{"formula": "V_O defect in the interface region of GeO2 on Ge(001)", "case": "z = 0.4 Å into a-GeO2 (z = 0 at interface 1), bonding neighbors: 2 Ge", "xc": "HSE06", "remark": "one site in one model; this method missed its lab check", "Fermi-contact term A_iso for Ge-73, atom of highest spin density, q = -1 [MHz]": -363.2}
{"formula": "F-decorated O vacancy close to the interface of Al2O3 on Ge(001)", "case": "d = 0.4 Å from interface 1 (upper Ge(001)/a-Al2O3 interface) into amorphous Al2O3", "xc": "HSE06", "remark": "one site in one model; this method missed its lab check", "Fermi-contact term A_iso for Ge-73, atom of highest spin density, q = -2 [MHz]": -177.1}
{"formula": "Ge vacancy defect near the (001) Ge/SiO2 interface", "case": "7.7 Å from interface 1 into the Ge, bonded to 4 Ge atoms", "xc": "HSE06", "remark": "one site in one model; this method missed its lab check", "Fermi-contact term A_iso for Ge-73, atom of highest spin density, q = -3 [MHz]": -173.8}
{"formula": "O-vacancy–2H complex near the interface of a HfO2 overlayer on Ge(001)", "case": "d = 0.4 Å from interface 1 (upper Ge(001)/a-HfO2 interface) into amorphous HfO2", "xc": "HSE06", "remark": "one site in one model; its rebonding leaves an atom further out short of a bond; this method missed its lab check", "Fermi-contact term A_iso for Ge-73, atom of highest spin density, q = -1 [MHz]": -378.7}
{"formula": "near-interface V_Ge at pseudomorphic Ge on the (001) face of Si", "case": "8.0 Å from interface 1 into the Ge, bonded to 4 Ge atoms", "xc": "HSE06", "remark": "one site in one model; this method missed its lab check", "Fermi-contact term A_iso for Ge-73, atom of highest spin density, q = -1 [MHz]": -217.5}